DFT results

crystal, space group, system, functional, remark, result
Ga2SbP, P-4m2, -, DSH+SOC, -, calculated band gap 0.6 eV
BaLa2Cd, P4mm, -, GGA-PBEsol, -, lowest optical phonon at the zone centre (negative if imaginary) 51.61 cm⁻¹
Sc2AlGaN4, C2/m, +1.2% (001) biaxial strain, HSE06, -, calculated smallest direct gap 2.705 eV
ordered Ga0.25In0.75As, P-3m1, -, CHGNet 0.3.0 (machine-learned potential), without LO-TO splitting, highest zone-center phonon frequency 125 cm⁻¹
CaAuCuGe2, I-4m2, -, LAK, -, density of states within about 0.2 eV of the Fermi level 0.301 states/eV per atom
In4P3As, R-3m, -, r²SCAN, without LO-TO splitting, highest zone-center phonon frequency 254 cm⁻¹
Ba2LuPO6, Fm-3m, -, r²SCAN, -, mean distance to the nearest neighbour 2.016 Å; lattice constant a 7.965 Å; mean distance from the P site to its 6 nearest neighbours 1.754 Å
LuTiSbO6, P312, lattice parameters set to LuHfSbO6 values, GGA-PBEsol, without LO-TO splitting, highest zone-center phonon frequency 623 cm⁻¹
TiNbSe4, P-3m1, -, LDA+SOC, -, density of states within about 0.2 eV of the Fermi level 0.534 states/eV per atom
ScMnPt2, I4/mmm, -, r²SCAN, -, density 12.62 g/cm³; mean distance to the nearest neighbour 2.787 Å; lattice constant a 4.182 Å; lattice constant c 7.372 Å; mean distance from the Sc site to its 12 nearest neighbours 2.844 Å
RhSn2, Fm-3m, -, GGA-PBEsol, -, density of states within about 0.2 eV of the Fermi level 0.386 states/eV per atom; mean Fermi velocity 8.418 10⁵ m/s
TiNbAl2, Fm-3m, lattice parameters set to TiNbRu2 values, WC+SOC, -, mean Fermi velocity 3.631 10⁵ m/s
Y2Cl2I3Br, P1, -, SCAN, doubtful: it includes the strain energy of another functional's geometry, energy of mixing from YClBr2 and YClI2 in the C2/m structure 1.366 meV/atom
SrIn5, P6/mmm, sheared by +2.25% between the [11-20] and [0001] axes, PET-MAD-S 1.6 (machine-learned potential), -, lowest optical phonon at the zone centre (negative if imaginary) 45.98 cm⁻¹
Cs2TeI4, I4/mmm, -, GGA-PBEsol, -, elastic constant C13 4.83 GPa; elastic constant C33 12.02 GPa; elastic constant C44 4.97 GPa; Poisson's ratio (Hill average) 0.246; longitudinal speed of sound in a polycrystal 1.815 km/s; transverse speed of sound in a polycrystal 1.053 km/s
PdPt2Te3Se3, R3, -, GGA-PBEsol, -, volume 22 Å³ per atom
LaPtGe2Si, I4mm, -, rev-vdW-DF2, -, volume 20 Å³ per atom
Cs2Au2Te5Se, C2, -, PET-OMat-S (machine-learned potential), -, transverse speed of sound in a polycrystal 0.835 km/s; elastic Debye temperature 81.55 K
CdCo3O4, P-4m2, -, HSE06, not the ground state; doubtful, calculated band gap 1.2 eV
SrHfP2O8, P-3m1, -, GGA-PBEsol, -, mean electron effective mass 0.67 electron masses
ordered MgS0.8Te0.2, I-4m2, +0.75% (001) biaxial strain, HSE06, -, volume 25 Å³ per atom
La4O4TeS, Cmmm, -, GGA-PBEsol, -, volume 20 Å³ per atom
Ga5N4Sb, Imm2, -, PET-MAD-S 1.6 (machine-learned potential), -, formation energy -0.3 eV per atom
Hf3S2Se3Te, P3m1, -, optB88-vdW, -, density of states within about 0.2 eV of the Fermi level 0.190 states/eV per atom